DFT results

| Formula | Space group | Case | Method | Computed smallest direct gap [eV] |
|---|---|---|---|---|
| monoclinic W3MoS7Se | Pm | 2D sheet, 1L | r²SCAN+D3(BJ) | 1.841 |
| trigonal SrSn2Te3 | P-3m1 | (11-20) surface plane, 4.5 Å thick film | HISS | 2.518 |